DFT results

[r2SCAN] a-InGaZnO4 at a low density of 5.24 g/cm³, O atom (bonded to 2 Ga and 1 Zn; 3.68 Å from the defect) at interstitial H (charge -1; as a hydroxyl; nearest metals Zn at 2.5 Å, In at 2.7 Å, In at 2.7 Å, Zn at 3.1 Å and In at 3.3 Å) (remark: such values missed their lab check; a learned potential made the glass; it may ionize in a larger cell; metals trap two of the electrons, and in HSE06 such forms are almost never as stable as charge +1; includes a lasting rearrangement of the glass): quadrupole coupling C_Q of ¹⁷O = 5.35 MHz, field-gradient asymmetry η = 0.72
[HSE06] alpha-SnO in P4/nmm, Nb on Sn's site (remark: a charge may not be stable; this method missed its lab check): highest stable charge = 2 e
[transition-state theory on r2SCAN+rVV10] methyl-functionalized amorphous SiO2 (model of SiOCH) with 2.8 Si-CH3/nm² and 1.4 OH/nm², Co(CO)3(NO) adsorbed, surface cell area 1.45 nm², p = 10 Pa (remark: not checked against measurements; one patch of a glass that a learned potential made; the slab may have a lower form): log10 of the equilibrium fractional coverage by the intact molecule, ignoring reactions (250 °C) = -8.8
[scalar-relativistic MP2] isolated neutral Cr–Kr diatomic system, lowest state found, referenced to the free atoms (remark: not checked against measurements): interaction energy (3 Å apart) = 0.096 eV